Computed values

Au₄GeO₄ (space group P4₂/n) was studied in TASK, where its CBM effective mass equals 0.70 m₀.
Within r²SCAN, RbFeS₂ (rubidium iron sulfide) (space group Immm) is found to have a cell parameter a of 5.413 Å, a unit-cell edge length b of 6.937 Å and a lattice constant c of 11.54 Å.
Within r²SCAN, a neutral manganese vacancy (4-fold site) in Mn₄SnO₈ (manganese tin oxide) (space group C2/m) (26 atoms/cell) (remark: not the ground state) is found to have a mean outward NN displacement Δr around the defect of 0.113 Å and a largest host-atom relaxation distance of 0.638 Å.
Within SevenNet-0 (machine-learned potential), intermetallic V₅MnFe₄ (space group P4/mmm) is found to have an average volume per atom of 11.9 Å^3/atom.
Within r2SCAN+rVV10, a neutral zirconium-on-zinc antisite defect in intermetallic ZrAgZnSn (space group Pmmm) (32 atoms/cell) is found to have an electronic density of states near the Fermi level (within about 0.4 eV) of 0.370 states/eV per atom.
A neutral titanium-on-niobium antisite defect in TiNb₄C₄ (titanium niobium carbide) (space group I4/m) (36-atom simulation cell, with respect to the elemental phases) was studied in r2SCAN+D3(BJ), where its formation energy E_f equals -0.76 eV.
The (100) surface plane of Hg₃SeTe₂ (space group I4̄m2) (t_film = 6.8 Å) was studied in PBEsol+D3, where its VBM depth below vacuum equals 4.89 eV.
Within HSE06+D3(BJ), a freestanding sheet of ClSbTe (space group P3m1) (layer count 2) is found to have a CBM effective mass of 0.17 m₀.
Within r²SCAN, PtPd₃Te₈ (platinum palladium telluride) (space group P3̄m1) is found to have an average volume per atom of 25.2 Å^3/atom.
A neutral calcium vacancy in Ca₆ZrSe₈ (calcium zirconium selenide) (space group Fm3̄m) (30-atom simulation cell, with respect to the elemental phases) was studied in PBEsol, where its formation energy E_f equals 6.38 eV.
Bi₃In₃Se₅Te (space group Cm) was studied in HSE06, where its ΔHf equals -0.34 eV per atom.
Within BLYP, ordered Zr₀.₅Ti₀.₅NiSi (space group Amm2) is found to have a computed Eg of 0.00 eV.
The (112̄0) surface plane of NiCuF₆ (nickel copper fluoride) (space group R3̄) (t_film = 9.7 Å) was studied in PBEsol, where its net spin moment equals 0.25 Bohr magnetons per atom.
The (11-20) surface of 1T-PdSe2 (space group P-3m1) (5.6 Å film) was studied in LDA, where its electronic density of states near the Fermi level (within about 0.2 eV) equals 0.465 states/eV per atom.
Within LDA, the (0001) surface plane of intermetallic Ta₂W₅ (space group R3̄m) (t_film = 6.4 Å) is found to have an electronic density of states near the Fermi level (within about 0.2 eV) of 1.055 states/eV per atom.
Sc₂HfPd₃Ge₃ (scandium hafnium palladium germanide) (space group Amm2) was studied in r2SCAN+SOC, where its electronic density of states near the Fermi level (within about 0.4 eV) equals 0.509 states/eV per atom.